First-principles data

monoclinic AlGaBSb3 (No. 8) by GGA-PBEsol => shear modulus (Hill average) 39.17 GPa, Young's modulus (Hill average) 97.75 GPa, Poisson's ratio (Hill average) 0.248, Vickers hardness (empirical estimate) 5.915 GPa, longitudinal speed of sound in a polycrystal 4.713 km/s, transverse speed of sound in a polycrystal 2.729 km/s
monoclinic Al2FeSr (No. 11) by PET-OMat-S (machine-learned potential) => shear modulus (Hill average) 30.08 GPa, Young's modulus (Hill average) 73.27 GPa, Poisson's ratio (Hill average) 0.218, longitudinal speed of sound in a polycrystal 4.662 km/s, transverse speed of sound in a polycrystal 2.800 km/s, elastic Debye temperature 332.3 K
tetragonal Ba4AsTe2Br (No. 139) by PET-OMAD-S+D3(BJ) (machine-learned potential) => shear modulus (Hill average) 18.04 GPa, Young's modulus (Hill average) 45.66 GPa, elastic constant C11 90.45 GPa, elastic constant C12 6.02 GPa, elastic constant C13 7.60 GPa, elastic constant C33 70.09 GPa
Hg2Cd2S3Se (Pmm2) by MACE-MPA-0 (machine-learned potential) => shear modulus (Hill average) 13.83 GPa, Young's modulus (Hill average) 37.73 GPa, Poisson's ratio (Hill average) 0.364, longitudinal speed of sound in a polycrystal 3.281 km/s, transverse speed of sound in a polycrystal 1.516 km/s, elastic Debye temperature 168.2 K
cubic Ni6BBi2 (No. 225) by PET-OMat-S (machine-learned potential) => shear modulus (Hill average) 4.83 GPa, Young's modulus (Hill average) 14.32 GPa, elastic constant C11 129.9 GPa, elastic constant C12 129.1 GPa, elastic constant C44 14.13 GPa, Poisson's ratio (Hill average) 0.481
monoclinic Mo5Ta2 (No. 12), using the V2Mo5 cell parameters by MACE-MPA-0 (machine-learned potential) => shear modulus (Hill average) 134.7 GPa, Young's modulus (Hill average) 369.1 GPa, Poisson's ratio (Hill average) 0.370, longitudinal speed of sound in a polycrystal 7.030 km/s, transverse speed of sound in a polycrystal 3.193 km/s, elastic Debye temperature 433.5 K
rhombohedral SbTlF6 (No. 148) by AM05 => shear modulus (Hill average) 3.94 GPa, Young's modulus (Hill average) 10.20 GPa, elastic constant C11 14.45 GPa, elastic constant C12 3.58 GPa, elastic constant C13 6.38 GPa
tetragonal ordered Cd0.2Hg0.8Se (No. 82) by GGA-PBEsol => shear modulus (Hill average) 14.62 GPa, Young's modulus (Hill average) 40.08 GPa, elastic constant C11 67.25 GPa, elastic constant C12 41.34 GPa, elastic constant C13 46.40 GPa, elastic constant C33 61.81 GPa
MgZr4InC2 (P-6m2) by PET-OMat-S (machine-learned potential) => shear modulus (Hill average) 54.48 GPa, Young's modulus (Hill average) 136.8 GPa, elastic constant C11 208.4 GPa, elastic constant C12 61.30 GPa, elastic constant C13 35.74 GPa, elastic constant C33 166.4 GPa
monoclinic HgZnBa2O4 (No. 10) by PET-OMat-S (machine-learned potential) => shear modulus (Hill average) 9.61 GPa, Young's modulus (Hill average) 26.93 GPa, Poisson's ratio (Hill average) 0.402, longitudinal speed of sound in a polycrystal 3.363 km/s, transverse speed of sound in a polycrystal 1.361 km/s, elastic Debye temperature 158.6 K
Pt2VTeSe5 (Cm) by MACE-MPA-0 (machine-learned potential) => shear modulus (Hill average) 12.52 GPa, Young's modulus (Hill average) 33.54 GPa, Poisson's ratio (Hill average) 0.340, longitudinal speed of sound in a polycrystal 2.618 km/s, transverse speed of sound in a polycrystal 1.289 km/s, elastic Debye temperature 150.2 K
tetragonal La2AsBi (No. 123), using the Y2AsBi cell parameters by MACE-MPA-0 (machine-learned potential) => shear modulus (Hill average) 43.16 GPa, Young's modulus (Hill average) 113.1 GPa, elastic constant C11 157.8 GPa, elastic constant C12 114.3 GPa, elastic constant C13 25.42 GPa, elastic constant C33 246.5 GPa
MnCr6Al5 (Cmmm) by MACE-MPA-0 (machine-learned potential) => shear modulus (Hill average) 65.34 GPa, Young's modulus (Hill average) 163.0 GPa, Poisson's ratio (Hill average) 0.247, longitudinal speed of sound in a polycrystal 6.210 km/s, transverse speed of sound in a polycrystal 3.599 km/s, elastic Debye temperature 496.2 K
orthorhombic V3Mn5 (No. 65) by MACE-MPA-0 (machine-learned potential) => shear modulus (Hill average) 89.70 GPa, Young's modulus (Hill average) 233.9 GPa, Poisson's ratio (Hill average) 0.303, longitudinal speed of sound in a polycrystal 6.500 km/s, transverse speed of sound in a polycrystal 3.452 km/s, elastic Debye temperature 504.6 K
orthorhombic Cu2GeSe2Te (No. 44) by PET-OMat-S (machine-learned potential) => shear modulus (Hill average) 23.43 GPa, Young's modulus (Hill average) 61.69 GPa, Poisson's ratio (Hill average) 0.317, longitudinal speed of sound in a polycrystal 3.941 km/s, transverse speed of sound in a polycrystal 2.041 km/s, elastic Debye temperature 236.2 K
rhombohedral MgHg3CdTe5 (No. 160) by MACE-MPA-0+D3(BJ) (machine-learned potential) => shear modulus (Hill average) 12.26 GPa, Young's modulus (Hill average) 33.22 GPa, elastic constant C11 60.23 GPa, elastic constant C12 30.68 GPa, elastic constant C13 24.90 GPa, elastic constant C33 61.70 GPa
Mo6SnPb (P4/mmm) by PET-MAD-S 1.6 (machine-learned potential) => shear modulus (Hill average) 63.12 GPa, Young's modulus (Hill average) 171.3 GPa, elastic constant C11 290.2 GPa, elastic constant C12 150.1 GPa, elastic constant C13 155.8 GPa, elastic constant C33 292.7 GPa
PtTeSe4 (C2/m) by r2SCAN+rVV10 => shear modulus (Hill average) 16.32 GPa, Young's modulus (Hill average) 42.41 GPa, Poisson's ratio (Hill average) 0.300
CoFe8Pd3 (P2/m) by EAM (force field) => shear modulus (Hill average) 47.74 GPa, Young's modulus (Hill average) 129.3 GPa, Poisson's ratio (Hill average) 0.354, longitudinal speed of sound in a polycrystal 4.828 km/s, transverse speed of sound in a polycrystal 2.296 km/s, elastic Debye temperature 330.4 K
tetragonal Ni12Pt3Fe (No. 123) by EAM (force field) => shear modulus (Hill average) 70.39 GPa, Young's modulus (Hill average) 188.7 GPa, elastic constant C11 251.9 GPa, elastic constant C12 171.1 GPa, elastic constant C13 173.5 GPa, elastic constant C33 237.9 GPa
RuPt3GeSi3 (R3) by MACE-MPA-0 (machine-learned potential) => shear modulus (Hill average) 24.05 GPa, Young's modulus (Hill average) 68.90 GPa, elastic constant C11 208.4 GPa, elastic constant C12 138.7 GPa, elastic constant C13 155.4 GPa, elastic constant C33 219.7 GPa
tetragonal GaZn3Sr (No. 107) by PET-OMAD-S (machine-learned potential) => shear modulus (Hill average) 29.80 GPa, Young's modulus (Hill average) 75.64 GPa, elastic constant C11 106.2 GPa, elastic constant C12 13.23 GPa, elastic constant C13 41.40 GPa, elastic constant C33 87.00 GPa
LiVTe2 (P63/mmc), on the lattice of LiNbTe2 by PET-MAD-S 1.6 (machine-learned potential) => shear modulus (Hill average) 29.48 GPa, Young's modulus (Hill average) 70.37 GPa, elastic constant C11 93.46 GPa, elastic constant C12 16.08 GPa, elastic constant C13 18.84 GPa, elastic constant C33 57.34 GPa
monoclinic FePS (No. 14) by r2SCAN meta-GGA => shear modulus (Hill average) 150.6 GPa, Young's modulus (Hill average) 348.8 GPa, Poisson's ratio (Hill average) 0.158, longitudinal speed of sound in a polycrystal 8.563 km/s, transverse speed of sound in a polycrystal 5.456 km/s
Ca2Rh3P (R-3m) by PET-OMat-S (machine-learned potential) => shear modulus (Hill average) 43.82 GPa, Young's modulus (Hill average) 117.0 GPa, elastic constant C11 194.5 GPa, elastic constant C12 77.26 GPa, elastic constant C13 80.64 GPa, elastic constant C33 202.5 GPa
cubic ScLiRb2H6 (No. 225) by MACE-MPA-0 (machine-learned potential) => shear modulus (Hill average) 11.20 GPa, Young's modulus (Hill average) 29.37 GPa, Poisson's ratio (Hill average) 0.311, longitudinal speed of sound in a polycrystal 4.023 km/s, transverse speed of sound in a polycrystal 2.107 km/s, elastic Debye temperature 284.1 K
rhombohedral HfSe2 (No. 166) by DFT-LDA => shear modulus (Hill average) 17.14 GPa, Young's modulus (Hill average) 44.71 GPa, elastic constant C11 120.9 GPa, elastic constant C12 24.20 GPa, elastic constant C13 12.48 GPa
tetragonal HgAgRbSe2 (No. 119) by GGA-PBEsol => shear modulus (Hill average) 10.12 GPa, Young's modulus (Hill average) 27.13 GPa, elastic constant C11 61.23 GPa, elastic constant C12 14.01 GPa, elastic constant C13 17.99 GPa, elastic constant C33 37.13 GPa
tetragonal Au8Ni (No. 139) by PET-OMat-S (machine-learned potential) => shear modulus (Hill average) 13.70 GPa, Young's modulus (Hill average) 39.80 GPa, elastic constant C11 151.9 GPa, elastic constant C12 125.7 GPa, elastic constant C13 137.9 GPa, elastic constant C33 147.6 GPa
tetragonal Pd2Pt2Ba2P3 (No. 119) by PET-MAD-S 1.6 (machine-learned potential) => shear modulus (Hill average) 42.58 GPa, Young's modulus (Hill average) 112.3 GPa, elastic constant C11 160.2 GPa, elastic constant C12 71.82 GPa, elastic constant C13 74.94 GPa, elastic constant C33 162.6 GPa
rhombohedral BiTlS2 (No. 160) by PET-OMat-S (machine-learned potential) => shear modulus (Hill average) 14.32 GPa, Young's modulus (Hill average) 37.58 GPa, elastic constant C11 57.66 GPa, elastic constant C12 23.01 GPa, elastic constant C13 21.50 GPa, elastic constant C33 52.85 GPa
tetragonal Zn2Cd2SeTe3 (No. 115) by Stillinger-Weber (force field) => shear modulus (Hill average) 22.83 GPa, Young's modulus (Hill average) 59.75 GPa, elastic constant C11 80.15 GPa, elastic constant C12 32.23 GPa, elastic constant C13 41.68 GPa, elastic constant C33 77.61 GPa